DFT results

orthorhombic GaAl₃Pd₁₀Mg₂ (space group Amm2) | PET-OMat-S (machine-learned potential) | enthalpy of formation: -0.8 eV/atom